tetragonal ZrO₂(100) surface, 9.0 Å film by CHGNet 0.3.0 (machine-learned potential) → E_surf 1.0 J m⁻² [expt.: ZrO2 (tetragonal, P42/nmc): mean surface energy 0.9 J/m² (powder, nanostructure, surface enthalpy, nanocrystalline, area from XRD crystallite size, oxide melt solution calorimetry)]